Simulation summary

Task: estimate the PW91 result for the SnGe2SeTe2(010) surface [Cm] (4.2-Å-thick slab).
Answer: electron affinity χ 3.99 eV